At the DFT (r2SCAN) level, an O atom (bonded to 4 Zn at 1.91 to 2.03 Å) in a-Ga-Zn-O (cation ratio Ga:Zn = 1:5) (pristine, quenched model 3) (remark: such values missed their lab check; a learned potential made the glass; the sign means little, as η is near 1) shows a ¹⁷O quadrupolar coupling constant C_Q of 2.12 MHz and an EFG tensor asymmetry of 0.96.
According to HSE06 on r2SCAN geometries, an O atom (bonded to 2 Ga and 1 Zn at 1.83 to 1.90 Å) (the lower in coupling of 2 such) in a-Ga-Zn-O (cation ratio Ga:Zn = 1:1) (pristine, quenched model 8) (remark: such values missed their lab check; a learned potential made the glass; the sign means little, as η is near 1) has a ¹⁷O quadrupolar coupling constant C_Q of -3.64 MHz.